[BLYP] sulvanite Cu3VS4 (P-43m): harmonic average of the effective mass of holes over crystal directions = 0.841 m_0
[PBE+D3(BJ)] SnGeSi2O8 (C2): harmonic average of the effective mass of holes over crystal directions = 2.734 m_0, ΔE_mix vs. C2221 SnSiO4 and C2221 GeSiO4 = 1.250 meV/atom
[LAK] Al6P4SbAs (Cm) (remark: doubtful): harmonic average of the effective mass of holes over crystal directions = 0.476 m_0
[r2SCAN meta-GGA] SiGeC4N8 (P-43m) (remark: doubtful): harmonic average of the effective mass of holes over crystal directions = 1.051 m_0